First-principles data

We ran HISS on C on O's site with added H near the interface of amorphous HfO2 on amorphous In3GaZn2O8 (6.4 Å into the amorphous In3GaZn2O8 from interface 2) (remark: one site in one model; a metastable level in HSE06; the passivant doesn't stay bonded at the defect; includes a wider rearrangement of the stack; the same calculation in HSE06 missed its lab check) and found that its Et − Ev (+6/+5), a-In3GaZn2O8 is 1.51 eV. We ran HSE on oxygen-vacancy–nitrogen complex near the interface of an amorphous Al2O3 film on amorphous In3GaZn2O8 (6.7 Å into the amorphous In3GaZn2O8 from interface 2) (remark: one site in one model; a metastable level; the glass itself may hold the carrier; the defect moves or rebonds away from this site; includes a wider rearrangement of the stack; this method missed its lab check) and found that its Et − Ev (+3/+2), a-In3GaZn2O8 is 1.34 eV.